Simulation summary

According to DFT (PBE), rhombohedral elemental antimony (R-3m, #166) has a highest zone-centre vibration of the computed cell of 145.6 cm⁻¹.
According to MACE-MPA-0 (machine-learned potential), platinum (Pt) has a highest zone-centre vibration of the computed cell of 179.1 cm⁻¹.
According to DFT (PBEsol), SrY (Cmmm, #65) has a highest zone-centre vibration of the computed cell of 115.4 cm⁻¹.
According to DFT (PBEsol), alpha-PbO2-type tin(IV) oxide (Pbcn, #60) has a highest zone-centre vibration of the computed cell of 713.0 cm⁻¹.
At the rev-vdW-DF2 level, rock-salt strontium monoxide (Fm-3m, #225) shows a highest zone-centre vibration of the computed cell of 313.6 cm⁻¹.
According to SevenNet-0 (machine-learned potential), rock-salt ZnO (Fm-3m) has a highest zone-centre vibration of the computed cell of 502.6 cm⁻¹.
At the SevenNet-0+D3(BJ) (machine-learned potential) level, Pb2ZrGeO6 (I4mm, #107) (Amm2 ordering, 100% unlike pairs) shows a highest zone-centre vibration of the computed cell of 776.8 cm⁻¹ and an energy relative to the Pmm2 order of -19.85 meV/atom.
At the PET-OMat-S (machine-learned potential) level, ScIn2AlN4 (C2, #5) shows a highest zone-centre vibration of the computed cell of 634.5 cm⁻¹ and an energy relative to the Pmmm order of -21.72 meV/atom.
At the MACE-MPA-0 (machine-learned potential) level, SrBiNO2 (I4/mcm, #140) shows a highest zone-centre vibration of the computed cell of 573.4 cm⁻¹.
At the MACE-MPA-0 (machine-learned potential) level, Sr2TiRuO6 (P4/mcc, #124) shows a highest zone-centre vibration of the computed cell of 741.8 cm⁻¹ and an energy relative to the I4/m order of 9.981 meV/atom.
According to DFT (LDA), gallium(III) fluoride (GaF3) (R-3c, #167) has a highest zone-centre vibration of the computed cell of 623.7 cm⁻¹.
According to SevenNet-0 (machine-learned potential), Sr2HfRuO6 (P4/mcc, #124) has a highest zone-centre vibration of the computed cell of 785.3 cm⁻¹ and an energy relative to the I4/m order of 11.87 meV/atom.
At the MACE-MPA-0 (machine-learned potential) level, Ta3WC4 (C2/c, #15) shows a highest zone-centre vibration of the computed cell of 642.7 cm⁻¹ and an energy relative to the C2/m order with 46% unlike pairs of 3.811 meV/atom.
According to PET-OMAD-S (machine-learned potential), Tl2Ga2SeTe3 (Pma2) has a highest zone-centre vibration of the computed cell of 239.2 cm⁻¹ and an energy relative to the Fmm2 order of 0.840 meV/atom.
At the MACE-MPA-0 (machine-learned potential) level, TlGaTeSe (Amm2, #38) shows a highest zone-centre vibration of the computed cell of 230.4 cm⁻¹ and an energy relative to the Ima2 order of -0.319 meV/atom.
According to PBE+D3(BJ), Mg2BrCl3 (C2/m) has a highest zone-centre vibration of the computed cell of 345.5 cm⁻¹ and an energy relative to the Cm order of 0.005 meV/atom.